Computed values

Formula	Symmetry	Case	Functional	Density of states within about 0.4 eV of the Fermi level [states/eV per atom]	Spin polarisation near the Fermi level [%]	Largest spin moment on one atom [μB]	Energy relative to the unstrained cell [meV/atom]	Uniaxial stress, positive in tension [GPa]
MnCo	R3̄m, No. 166	-1% uniaxial strain parallel to [112̄0]	GGA-PBE	1.619	4.20	0.522	1.306	-3.801